Simulation summary

Ru2Al3 (I4/mmm, #139), Os2Al3-type, (001)[010] shear, other stress components relaxed by r2SCAN => interatomic distance of the most elongated Ru-Al neighbor pair at 0% applied shear strain 2.648 Å, interatomic distance of the most elongated Ru-Al neighbor pair at 1.4% applied shear strain 2.666 Å, interatomic distance of the most elongated Ru-Al neighbor pair at 3.5% applied shear strain 2.694 Å, interatomic distance of the most elongated Ru-Al neighbor pair at 7% applied shear strain 2.745 Å, interatomic distance of the most elongated Ru-Al neighbor pair at 10.5% applied shear strain 2.802 Å, interatomic distance of the most elongated Ru-Al neighbor pair at 14% applied shear strain 2.866 Å